Co6GaAl5 [Cmmm], (010) surface, 12.0 Å film by LDA => computed bandgap energy 0.00 eV
tetragonal tin platinum oxide SnPtO4 [#109] by r2SCAN+rVV10 => ΔE_f -1.29 eV per atom
Lu2SbPO8 [P-42m] by WC => electron effective mass 0.60 m₀
orthorhombic AuAg4In intermetallic [#65], (010) surface, 12.5 Å film by HSE12 => work function φ 4.03 eV
hexagonal zirconium platinum germanide ZrPtGe [#186] by HSE06 => density of states within about 0.4 eV of the Fermi energy 0.203 states/eV per atom
orthorhombic Pt5Ag3 intermetallic [#38] by r2SCAN => cell parameter a 2.775 Å, b 16.14 Å, c 5.670 Å, calculated density 16.99 g/cm3, avg. NN distance r_NN 2.750 Å, average distance between Pt and its 12 nearest neighbours 2.816 Å
orthorhombic molybdenum cobalt nickel silicide MoCoNi2Si5 [#44], (100) surface, 3.8 Å film by HSE06 => computed bandgap energy 0.00 eV
triclinic ordered Ge1.5Si2.5C3 [#1], B incorporated on the C sublattice (site 6 of 6), 1 in 12 by mBEEF => density of states within about 0.4 eV of the Fermi energy 0.024 states/eV per atom
tetragonal CoPtNi3 intermetallic [#107], (110) surface, 5.5 Å film by PBEsol => work function φ 5.17 eV
monoclinic iron nickel antimonide FeNiSb6 [#12], neutral Sb self-interstitial, 32-atom cell, from the pure elements by PBEsol => formation energy E_f 1.21 eV
TiAl3-type Pd3V by PBEsol+DMFT => maximum dynamically screened moment of a d shell in the paramagnetic state 1.051 μ_B, max. d-shell μ_inst 2.200 μ_B
ceria (CeO2) [Fm-3m], C substituting for O, 6.25% C by PBEsol (remark: doubtful) => maximum local spin moment 1.031 μ_B